ordered Mg0.5Cd0.5Te (space group No. 115), ε_biax = +3% in the (001) plane by PBEsol0 -> calculated minimum direct energy gap 2.615 eV